Na-for-Ti substitution in amorphous Ti38B25N37 (averaged over the different sites) was studied in DFT-r2SCAN (remark: not checked against measurements; a learned potential made the glass; some hops don't start from their lowest state; only 1 site gave a value; sites were chosen for an easy hop of the host's atom), where its binding energy to a neighbouring Ti vacancy (positive if they attract) equals 0.08 eV, its barrier to hop into a neighbouring Ti vacancy equals 0.14 eV and its activation energy of the vacancy hop relative to Ti's own (barrier difference less binding) equals -1.52 eV. Within DFT-r2SCAN, the Ru impurity in the coherent twin boundary (Σ3 [1-10](111) symmetric tilt) of FCC Ir (Ir-site substitution, solute areal density 3.12 nm⁻²) (remark: the solute's site lies off the boundary plane) is found to have a shortest Ru-Ir distance of 2.71 Å, a Bader charge of the Ru solute of 0.35 e and an expansion normal to the boundary, relative to the clean one of -0.02 Å. An ordered monolayer of the phosphonic acid C12H11O3P (R-PO(OH)2 → RPO3H* + ½ H2, R = biphenyl-4-yl) on pristine (110) facet of Ta was studied in r2SCAN+rVV10 on rev-vdW-DF2 geometries (remark: not checked against measurements; a small difference, which magnifies errors; at one density or more, a proton has passed between the heads, so the equation gives their average form), where its reaction energy per added molecule (on going from 4.35 to 5.21 per nm², negative if favourable) equals -1.6 eV. Within DD-PBE0 on HSE06 geometries, the fluorine-scandium pair (F_{C}–Sc_{Si}) in 4H-carborundum (4H polytype, charge -1, spin 1/2, on the hexagonal site of Si and the quasi-cubic site of C, about Cs symmetry, nucleus: F with 1 Si at 1.61 Å and 1 Sc at 2.02 Å, part of the defect, 2.02 Å from the atom with the most spin) is found to have an isotropic ¹⁹F hyperfine coupling a of 40.5 MHz, an axial ¹⁹F hyperfine coupling b (A∥ = a + 2b) of 52.5 MHz and a net spin on the atom (in its Voronoi cell) of 0.051 electrons. the reaction Pt(MeCp)* + O* → Pt* + cyclo[C(CH3)(O)CHCHCHCH]* on Pt(111) was studied in optB88-vdW//rev-vdW-DF2 (remark: the same calculation in rev-vdW-DF2 missed its lab check; the saddle is only one stage's, and another may be higher; the barrier may be too low, as DFT didn't follow the whole path; DFT didn't follow the whole path), where its activation barrier from the separately adsorbed reactants equals 1.30 eV. N on O's site near the interface of amorphous Al2O3 on amorphous InGa3Zn2O8 (5.2 Å into the amorphous Al2O3 from interface 1, at a site bonded to 4 Al) was studied in DFT-HSE06 (remark: one site in one model; includes a wider rearrangement of the stack; not converged with the cell's size; this method missed its lab check; includes rebonding), where its mass-weighted displacement ΔQ between the charge states (+5/+3) equals 19.6 amu^½ Å. layered hexagonal (held flat) AlN with Mg on 6.25% of the cation sites and W on 2.08% of the cation sites (stress-free, one quasi-random Al44Mg3WN48 cell) was studied in DFT-PBEsol (remark: the same calculation in HSE06 missed its lab check), where its theoretical band gap (counting any defect levels) equals 1.04 eV. the H2SO5-driven aqueous oxidation of the Si-C bond of the cluster Si(OH)F2-CH2SiH3, modelling SiC or SiCO (3 additional explicit water molecules, 1 M preassociated etchant, stepwise oxidation) was studied in r2SCAN-D4/SMD//B3LYP-D4 (remark: this method missed its lab check), where its Gibbs energy of the reactant complex relative to the separated reactants (25 °C) equals 16.7 kJ/mol, its Gibbs energy of the intermediate relative to the separated reactants (adduct, 25 °C) equals 59.1 kJ/mol, its Gibbs energy of the second transition state relative to the separated reactants (C-O forms, Si-C breaks, O-O breaks and H transfer, 25 °C) equals 87.3 kJ/mol and its Gibbs energy of the product complex relative to the separated reactants (25 °C) equals -299.8 kJ/mol. Within HISS, the V_O + 2H defect close to the orthorhombic Hf0.5Zr0.5O2(100)/amorphous SiO2 interface (d_int = 0.6 Å (in a-SiO2, from interface #1)) (remark: one site in one model; includes a wider rearrangement of the stack; not checked against measurements) is found to have a binding energy (positive if bound) relative to 2 free H atoms (charge +2 before and after) of 4.43 eV. Within ωB97M-V//ωB97X-D3(BJ), the gas-phase reaction Hf(MeCp)2(CH3)2 + SiH3OSiOSiH3 → Hf(Si(CH3)(OSiH3)2)(MeCp)2(CH3) (second reactant: a molecular model of a twofold Si, which is a silylene; surface modeled: silica) (remark: not checked against measurements) is found to have an activation enthalpy at 298 K (from separated reactants, singlet path) of -20.0 kJ/mol. Within PBEsol on r2SCAN geometries, a recoiling N atom in Si2N2O (sinoite structure, axes c < b < a, bonded to 3 Si, 200-atom cell at 0 K, kicked along [-0.17 1 -0.64], 54° from pointing at a bonded neighbour, on a line that passes 1.4 Å from the Si atom 1.0 Å ahead, one trajectory after a recoil of 17.2 eV) (remark: not checked against measurements) is found to have a potential energy over the perfect crystal's (at the trajectory's highest frame) of 13.64 eV. Within PBE0-D3(BJ)//ωB97X-D3(BJ), the gas-phase protolysis Ru(CH3)Cp(CO)2 + N2H4 → Ru(NH2NH)(CH3)(CO)2 + CpH (remark: the same calculation in ωB97M-V missed its lab check on activation energies; the saddle lies below the separated products) is found to have an activation enthalpy at 298 K (from separated reactants, singlet path) of 85.0 kJ/mol. Within ωB97X-D3(BJ), the gas-phase formation of NbH3F2 and HF from NbH2F3 and H2 by protonolysis is found to have an activation entropy at 298 K and 1 bar (from separated reactants, singlet path) of -115.9 J/(mol K) and a zero-point contribution to the activation enthalpy (from separated reactants, singlet path) of 11.5 kJ/mol. the aqueous cleavage of the Si-N bond of Si(OH)3-NHSiH3 (a cluster model of silicon nitride) by OH⁻ (4 further explicit waters, etchant at 1 mol/L, an alternative to the lowest path found, associative path) was studied in LC-ωPBE-D3(BJ)/SMD//B3LYP-D4 (remark: this method missed its lab check; ωB97M-V's Si-N barriers are far below those from measured etch rates), where its Gibbs energy barrier at 25 °C (largest rise from the reactants or any minimum reached first) equals 67.4 kJ/mol. Within DFT-r2SCAN, a Zn atom (bonded to 3 O; to 4 O without the defect; 2.56 Å from the defect) at an O vacancy holding one H (charge -1; as H on metal; the missing O was bonded to 1 Ga and 3 Zn; nearest metals Ga at 1.8 Å, Zn at 2.6 Å, Zn at 2.6 Å, Zn at 2.7 Å and Ga at 2.8 Å) in gallium zinc oxide (amorphous, 1 Ga per 1 Zn) (remark: such values missed their lab check; a learned potential made the glass; metals trap two of the electrons; includes a lasting rearrangement of the glass; the sign means little, as η is near 1) is found to have a quadrupole coupling C_Q of ⁶⁷Zn of 18.5 MHz and a field-gradient asymmetry η of 1. Si on Ga's site next to Zn on Ga's site in wurtzite GaN (space group P63mc) (charge 0, C1 symmetry) was studied in PBEsol at r2SCAN's lattice, where its mean distance from Si to 4 N neighbours (for the defect's Si) equals 1.786 Å.